DFT results

Y8As3S4 (C2/m); DFT (r2SCAN); C46 0.0 GPa
InRhO3 perovskite; r2SCAN with spin–orbit coupling; spin-splitting energy ΔE (VB) 0.00 meV; valence-band linear Rashba/Dresselhaus spin-splitting coefficient 0.00 eV Å; conduction-band spin splitting Δ_c 0.00 meV; spin-splitting strength α in the conduction band 0.00 eV Å
ordered Ba0.5Ca0.5Se (P63/mmc, No. 194); hybrid DFT (HSE06); computed minimum direct band gap 3.36 eV; computed band gap with SOC 2.56 eV
C18H8N4Se2Te2 (P-1, No. 2); r2SCAN+rVV10; Re ε_r at 633 nm wavelength 0.90; ε″(633 nm) 1.8
CsSbTeO6 (Imma); r2SCAN shifted to the HSE06 gap; refractive index n_a at 589 nm 1.90; refractive index along the b axis at 589 nm 1.89; n_c(589 nm) 1.89
Bi12GaO20 (I23); DFT (r2SCAN); C11 123 GPa; C12 28.6 GPa; C44 20.4 GPa
Mg3Pt12Si (P4/mmm, No. 123); DFT (r2SCAN); unscreened Drude plasma energy 4.53 eV; minimum Drude plasma frequency over polarization directions 3.76 eV; lowest plasmon energy 20.18 eV; solar absorptance of an opaque sample 36 %; visible light transmission (VLT) through a 10 nm film 14 %; width of the hyperbolic frequency range 0.00 eV
C19H20INO3 (P1, No. 1); r2SCAN+rVV10; effective mass m_n* for electrons 5° away from the a axis 0.73 m_0; conduction-band effective mass 8° off the ac-plane normal 15 m_0; electron effective mass along a direction 6° from [001] 33 m_0
Mg4Pd5Pt4 (I4/m, No. 87); DFT (r2SCAN); DOS(E_F) 0.52 per eV per atom
Y2Rh5SnB2 (P4/mbm, No. 127); DFT (r2SCAN); 5p-projected electron count per Sn site in the occupied bands 2.7; occupied Sn 5p band center relative to the Fermi level -3.78 eV; 2p-projected electron count per B site in the occupied bands 2.4; occupied B 2p band center relative to the Fermi level -4.18 eV
VAu3Al (P-1); DFT (r2SCAN); intraband plasma frequency 2.97 eV; rms electron group velocity at E_F 3.74 ×10⁵ m/s; product of electrical resistivity ρ and carrier mean free path λ 23.9 ×10⁻¹⁶ Ω m²; lowest free-carrier plasma energy 2.21 eV; maximum plasma energy ħω_p 3.90 eV; ρ_0λ along the best axis 15.0 ×10⁻¹⁶ Ω m²
MoFe3 (Fm-3m, No. 225); DFT (r2SCAN); wavelength of the dip in reflectivity 480 nm; R at the reflectance dip 54 %